formula & symmetry & system & theory & lattice thermal conductivity in its best direction at 300 K by the Boltzmann equation in r2SCAN [W/(m K)] & mean lattice thermal conductivity with one isotope of each element at 300 K by the Boltzmann equation in r2SCAN [W/(m K)] & share of the heat-carrying phonons' scattering that is by four-phonon collisions at 300 K by the Boltzmann equation in r2SCAN [%] & free path beyond which half of the heat is carried at 300 K by the Boltzmann equation in r2SCAN [nm] & lattice thermal conductivity along a at 300 K by the Boltzmann equation in r2SCAN [W/(m K)] & lattice thermal conductivity along b at 300 K by the Boltzmann equation in r2SCAN [W/(m K)] \\
\hline
Be2SeS & P-4m2 & temperature: 300 & r2SCAN+rVV10 & 88.89 & 106.15 & 4.5 & 212.3 & 88.89 & 88.89 \\